Calculated properties

Within r²SCAN, the (112) surface plane of tetragonal cesium azide in #140 is found to have a specific surface energy of 0.15 J m⁻².
Within r²SCAN, the (201) surface plane of tetragonal CoGa2Al2 in #99 (spin-restricted) is found to have a specific surface energy of 0.91 J m⁻².